{"formula": "tetragonal Zn2SSe", "sg": "P-4m2, No. 115", "case": "+2.4% (001) biaxial strain, out-of-plane dimension fixed", "xc": "LAK", "theoretical band gap [eV]": 2.23}